{"compound": "FeCl2(10-14)", "system": "reaction Fe(en)* + 2 Cl* → Fe vacancy + FeCl2(en)(g) (en = ethylenediamine) at a top Fe atom (originally bonded to 5 Cl), 1.50 nm² cell", "method": "HSE06-D3(BJ)//r²SCAN+rVV10", "remark": "not checked against measurements; includes a rearrangement of the surface; the vacancy's form may be peculiar to r2SCAN+rVV10", "energy cost of releasing the etch product from the surface into the gas phase [eV]": 3.26}
{"compound": "SnF4(001)", "system": "reaction Sn(CF3COO)3* + F* → Sn vacancy + SnF(CF3COO)3(g) at a top Sn atom (originally bonded to 6 F), 1.65 nm² cell", "method": "ωB97M-V//r²SCAN+rVV10", "remark": "not checked against measurements; a state may be metastable", "energy cost of releasing the etch product from the surface into the gas phase [eV]": 3.31}
{"compound": "LaCl3(10-10)", "system": "reaction La(NH2)2* + Cl* → La vacancy + LaCl(NH2)2(g) at a top La atom (originally bonded to 8 Cl), 1.96 nm² cell", "method": "r²SCAN+rVV10", "remark": "not checked against measurements", "energy cost of releasing the etch product from the surface into the gas phase [eV]": 5.28}
{"compound": "α-AlF3(01-12) with one added AlF3 unit", "system": "reaction Al(NH2)* + 2 F* → AlF2(NH2)(g) at the added Al atom (originally bonded to 5 F), 1.92 nm² cell", "method": "ωB97M-V//r²SCAN+rVV10", "remark": "not checked against measurements", "energy cost of releasing the etch product from the surface into the gas phase [eV]": 3.82}
{"compound": "fluorinated (-111) facet of m-ZrO2 carrying 18.0 F per square nanometre", "system": "reaction Zr(CH3)3* + F* → Zr vacancy + ZrF(CH3)3(g) at a top Zr atom (originally bonded to 6 F; already out on the surface, 6.4 Å from its lattice site), in a rebuilt form of the surface, 1.33 nm² cell", "method": "HSE06-D3(BJ)//r²SCAN+rVV10", "remark": "not checked against measurements; the last uptake includes an O atom's return to its site; the surface has many rebuilt forms, and lower ones may exist; the surface is metastable, as it has a lower form", "energy cost of releasing the etch product from the surface into the gas phase [eV]": 2.32}
{"compound": "CdF2(111)", "system": "reaction Cd(OCH3)2* → Cd vacancy + Cd(OCH3)2(g) at a top Cd atom (originally bonded to 7 F), 1.50 nm² cell", "method": "HSE06-D3(BJ)//r²SCAN+rVV10", "remark": "not checked against measurements; a state may be metastable", "energy cost of releasing the etch product from the surface into the gas phase [eV]": 4.51}
{"compound": "CaF2(111)", "system": "reaction Ca(NMe2)2* → Ca vacancy + Ca(NMe2)2(g) at a top Ca atom (originally bonded to 7 F), 1.52 nm² cell", "method": "rev-vdW-DF2//r²SCAN+rVV10", "remark": "not checked against measurements; a state may be metastable", "energy cost of releasing the etch product from the surface into the gas phase [eV]": 4.83}
{"compound": "MgF2(110)", "system": "reaction Mg(dmae)2* → Mg vacancy + Mg(dmae)2(g) (dmae = 2-dimethylaminoethoxide) at a top Mg atom (originally bonded to 5 F), 1.58 nm² cell", "method": "rev-vdW-DF2//r²SCAN+rVV10", "remark": "not checked against measurements; a state may be metastable", "energy cost of releasing the etch product from the surface into the gas phase [eV]": 5.49}
{"compound": "non-crystalline HfOF2", "system": "reaction Hf(NMe2)3* + F* → Hf vacancy + HfF(NMe2)3(g) at a top Hf atom (originally bonded to 6 F), 1.39 nm² cell", "method": "RPBE//r²SCAN+rVV10", "remark": "not checked against measurements; one site of one small amorphous model", "energy cost of releasing the etch product from the surface into the gas phase [eV]": -1.31}
{"compound": "chlorinated m-HfO2(-111) with 9.2 Cl/nm²", "system": "reaction Hf(SCH3)4* → Hf vacancy + Hf(SCH3)4(g) at a top Hf atom (originally bonded to 4 O and 3 Cl), 1.31 nm² cell", "method": "HSE06-D3(BJ)//r²SCAN+rVV10", "remark": "not checked against measurements; includes the strain of a crowded layer; may include a rearrangement of the surface", "energy cost of releasing the etch product from the surface into the gas phase [eV]": 3.64}
{"compound": "bare bixbyite In2O3(111)", "system": "reaction InCl3(THF)2* + 3 H* (on O) → In vacancy holding 3 H + InCl3(THF)2(g) at a top In atom (originally bonded to 5 O), 1.78 nm² cell", "method": "r²SCAN+rVV10", "remark": "not checked against measurements; a state may be metastable", "energy cost of releasing the etch product from the surface into the gas phase [eV]": 2.97}
{"compound": "GaF3(01-12) with one added GaF3 unit", "system": "reaction Ga(C2H5)* + 2 F* → GaF2(C2H5)(g) at the added Ga atom (originally bonded to 6 F), 2.01 nm² cell", "method": "rev-vdW-DF2//r²SCAN+rVV10", "remark": "not checked against measurements", "energy cost of releasing the etch product from the surface into the gas phase [eV]": 2.33}
{"compound": "LaF3(0001)", "system": "reaction La(NH2)* + 2 F* → La vacancy + LaF2(NH2)(g) at a top La atom (originally bonded to 9 F), 1.33 nm² cell", "method": "r²SCAN+rVV10", "remark": "not checked against measurements", "energy cost of releasing the etch product from the surface into the gas phase [eV]": 6.34}
{"compound": "fluorinated (110) surface of rutile SnO2 bearing 9.3 F atoms per nm²", "system": "reaction Sn(NMe2)* + 3 F* → Sn vacancy + SnF3(NMe2)(g) at a top Sn atom (originally bonded to 5 O and 1 F), 1.29 nm² cell", "method": "r²SCAN+rVV10", "remark": "not checked against measurements; a ligand is more a radical than an anion; electrons also move or pair; its electronic state is in doubt; sensitive to the slab's thickness", "energy cost of releasing the etch product from the surface into the gas phase [eV]": 6.42}
{"compound": "δ-ZnCl2(100)", "system": "reaction Zn(py)2* + 2 Cl* → Zn vacancy + ZnCl2(py)2(g) (py = pyridine) at a top Zn atom (originally bonded to 4 Cl), 1.82 nm² cell", "method": "RPBE//r²SCAN+rVV10", "remark": "not checked against measurements", "energy cost of releasing the etch product from the surface into the gas phase [eV]": -0.26}
{"compound": "SrF2(111)", "system": "reaction Sr(OiPr)2* → Sr vacancy + Sr(OiPr)2(g) at a top Sr atom (originally bonded to 7 F), 1.29 nm² cell", "method": "RPBE//r²SCAN+rVV10", "remark": "not checked against measurements", "energy cost of releasing the etch product from the surface into the gas phase [eV]": 4.20}
{"compound": "β-phase ZrF4(-111)", "system": "reaction Zr(C2H5)3* + F* → Zr vacancy + ZrF(C2H5)3(g) at a top Zr atom (originally bonded to 6 F), 1.80 nm² cell", "method": "ωB97M-V//r²SCAN+rVV10", "remark": "not checked against measurements", "energy cost of releasing the etch product from the surface into the gas phase [eV]": 1.61}
{"compound": "(010) surface of fluorinated β-Ga2O3, 11.6 F atoms/nm²", "system": "reaction Ga(NH2)3* → Ga vacancy + Ga(NH2)3(g) at a top Ga atom (originally bonded to 3 F and 2 O), 1.37 nm² cell", "method": "RPBE//r²SCAN+rVV10", "remark": "not checked against measurements; a state may be metastable; the surface is metastable, as it has a lower form", "energy cost of releasing the etch product from the surface into the gas phase [eV]": 3.33}
{"compound": "BaF2(111)", "system": "reaction BaCl* + F* → Ba vacancy + BaFCl(g) at a top Ba atom (originally bonded to 7 F), 1.48 nm² cell", "method": "HSE06-D3(BJ)//r²SCAN+rVV10", "remark": "not checked against measurements", "energy cost of releasing the etch product from the surface into the gas phase [eV]": 5.97}
{"compound": "amorphous Al2O3 at zero adsorbate coverage", "system": "reaction AlCl3(PMe3)2* + 3 H* (on O) → Al vacancy holding 3 H + AlCl3(PMe3)2(g) at a top Al atom (originally bonded to 3 O), 1.11 nm² cell", "method": "rev-vdW-DF2//r²SCAN+rVV10", "remark": "not checked against measurements; a state may be metastable; crowded by its periodic images; one patch of a glass that a learned potential made", "energy cost of releasing the etch product from the surface into the gas phase [eV]": 1.85}
{"compound": "CuCl2(001)", "system": "reaction Cu(NMe2)2* → Cu vacancy + Cu(NMe2)2(g) at a top Cu atom (originally bonded to 4 Cl), 1.67 nm² cell", "method": "HSE06-D3(BJ)//r²SCAN+rVV10", "remark": "not checked against measurements; a lower magnetic state may exist; a state may be metastable; another spin state is close in energy; its electronic state is in doubt", "energy cost of releasing the etch product from the surface into the gas phase [eV]": 2.80}
{"compound": "fluorinated anatase TiO2(101), with 10.3 F per nm²", "system": "reaction Ti(NMe2)3* + F* → Ti vacancy + TiF(NMe2)3(g) at a top Ti atom (originally bonded to 4 O and 2 F), 1.16 nm² cell", "method": "RPBE//r²SCAN+rVV10", "remark": "not checked against measurements; a state may be metastable", "energy cost of releasing the etch product from the surface into the gas phase [eV]": -0.04}
{"compound": "non-crystalline ZrF4", "system": "reaction Zr(acac)4* → Zr vacancy + Zr(acac)4(g) at a top Zr atom (originally bonded to 6 F), 1.39 nm² cell", "method": "rev-vdW-DF2//r²SCAN+rVV10", "remark": "not checked against measurements; a state may be metastable; crowded by its periodic images; one site of one small amorphous model", "energy cost of releasing the etch product from the surface into the gas phase [eV]": 1.98}
{"compound": "CaO (100) surface, no adsorbates", "system": "reaction CaCl2(NH3)2* + 2 H* (on O) → Ca vacancy holding 2 H + CaCl2(NH3)2(g) at a top Ca atom (originally bonded to 5 O), 1.37 nm² cell", "method": "r²SCAN+rVV10", "remark": "not checked against measurements; a state may be metastable", "energy cost of releasing the etch product from the surface into the gas phase [eV]": 3.15}